Simulation summary

Si (Fd-3m), 90° Shockley partial dislocation with an S interstitial, Burgers vector 1/6⟨112⟩, line along ⟨110⟩, glide plane (111), core structure: glide set, with the double-period reconstruction, one defect per 15.4 Å of line; r²SCAN (remark: this method missed its lab check); binding energy to the dislocation (positive = attractive) at a Fermi level 0.07 eV above the VBM: 1.89 eV; binding energy to the dislocation (positive = attractive) at a Fermi level 0.59 eV above the VBM: 1.89 eV
Nb (Im-3m), F on an interstitial site at the 1/2⟨111⟩ dislocation of screw character, 1/2⟨111⟩ dislocation, line along ⟨111⟩, one defect every 8.5 Å along the dislocation; r2SCAN on PBEsol geometries (remark: this method missed its lab check in other metals); Eb to the dislocation, positive if attractive: 0.01 eV
Mo (Im-3m), zirconium replacing molybdenum at the 71-degree mixed (1/2)⟨111⟩ dislocation, b = 1/2⟨111⟩, line direction ⟨111⟩, slip plane (110), defect spacing of 8.1 Å along the line; RPBE on PBEsol geometries (remark: the same calculation in r2SCAN missed its lab check in other metals); Eb to the dislocation, positive if attractive: 0.75 eV
SiC (P63mc), V on Si's site at the Si core of the basal 30° Shockley partial, 4H polytype, Burgers vector 1/3⟨1-100⟩, line along ⟨11-20⟩, glide plane (0001), core structure: glide set, with its core atoms paired along the line, one defect per 12.3 Å of line; dielectric-dependent r2SCAN hybrid on r2SCAN geometries (remark: the same calculation in r2SCAN missed its lab check in Si); segregation energy to the dislocation for charge state 0, sign chosen so that positive means attraction: 0.67 eV
Cu (Fm-3m), interstitial O at the 1/2⟨110⟩ 60° dislocation, Burgers vector 1/2⟨110⟩, line along ⟨110⟩, glide plane (111), one defect per 7.6 Å of line; r2SCAN on PBEsol geometries (remark: this method missed its lab check); Eb to the dislocation, positive if attractive: 0.62 eV
gallium arsenide GaAs (F-43m), Mg dopant on the Ga sublattice at the As-core Lomer dislocation (pure edge), Burgers vector 1/2⟨110⟩, line along ⟨110⟩, glide plane (001), core structure: 5/7 ring, one defect per 16.0 Å of line; HSE06 on r2SCAN geometries (remark: the same calculation in r2SCAN missed its lab check in Si; includes the potential of a charged line, which depends on the cell; the crystal between the cell's cores is strongly sheared); segregation energy to the dislocation for charge state -1, sign chosen so that positive means attraction: 1.25 eV
Ge (Fd-3m), Sb on Ge's site at the 90° Shockley partial, Burgers vector 1/6⟨112⟩, line along ⟨110⟩, glide plane (111), core structure: glide set, with the double-period reconstruction, one defect per 16.1 Å of line; r²SCAN (remark: this method missed its lab check in Si); binding energy to the dislocation (positive = attractive) at a Fermi level 0.02 eV above the VBM: 0.23 eV; binding energy to the dislocation (positive = attractive) at a Fermi level 0.24 eV above the VBM: 0.23 eV
W (Im-3m), Pd_W at the 1/2⟨111⟩ screw dislocation, 1/2⟨111⟩ dislocation, line along ⟨111⟩, one defect every 8.2 Å along the dislocation; RPBE on PBEsol geometries (remark: the same calculation in r2SCAN missed its lab check); Eb to the dislocation, positive if attractive: 1.14 eV
gallium nitride GaN (P63mc), manganese on the gallium sublattice at a threading mixed dislocation with b = 1/3⟨11-23⟩, b = 1/3⟨11-23⟩, line direction [0001], slip plane (1-100), lowest-energy core found, one defect every 10.4 Å along the line; HSE06 on r2SCAN geometries (remark: the same calculation in r2SCAN missed its lab check in Si; may not be converged with the cell's size); segregation energy to the dislocation for charge state 0, sign chosen so that positive means attraction: 1.73 eV; segregation energy to the dislocation for charge state +2, sign chosen so that positive means attraction: 2.61 eV; segregation energy to the dislocation for charge state -1, sign chosen so that positive means attraction: 1.27 eV
Ta (Im-3m), Ti on Ta's site at the 1/2⟨111⟩ screw dislocation, Burgers vector 1/2⟨111⟩, line along ⟨111⟩, one defect per 8.5 Å of line; r2SCAN on PBEsol geometries (remark: this method missed its lab check); Eb to the dislocation, positive if attractive: 0.16 eV
Al (Fm-3m), H_i at the pure edge dislocation, b = (1/2)⟨110⟩,, b = 1/2⟨110⟩, line direction ⟨112⟩, slip plane (111), defect spacing of 9.8 Å along the line; PBEsol (remark: the same calculation in r2SCAN missed its lab check; may be wrong, to judge by measurements); Eb to the dislocation, positive if attractive: 0.18 eV
Rh (Fm-3m), Rh vacancy at the 1/2⟨110⟩ 60° dislocation, Burgers vector 1/2⟨110⟩, line along ⟨110⟩, glide plane (111), one defect per 8.0 Å of line; r2SCAN on PBEsol geometries (remark: this method missed its lab check in other metals); Eb to the dislocation, positive if attractive: 0.80 eV
C (Fd-3m), B on C's site at the Frank partial of interstitial type, Burgers vector 1/3⟨111⟩, line along ⟨110⟩, fault plane (111), core structure: 5/7 ring, with every atom fourfold, one defect per 10.1 Å of line; r²SCAN (remark: this method missed its lab check in Si); segregation energy to the dislocation for charge state -1, sign chosen so that positive means attraction: 1.08 eV